| formula | space group | functional | remark | energy of formation [eV per atom] |
|---|---|---|---|---|
| LiS8 | Cm, no. 8 | DFT (r2SCAN) | - | -0.14 |
| WNi4 | I4/m, no. 87 | hybrid DFT (HSE06) | doubtful: it includes the strain energy of another functional's geometry | 0.06 |
| VWMoPd | I4mm, no. 107 | DFT (r2SCAN) | - | -0.04 |
| SrAu3Ge | P4/nmm, no. 129 | PBEsol+D3(BJ) | doubtful: it includes the strain energy of another functional's geometry | -0.47 |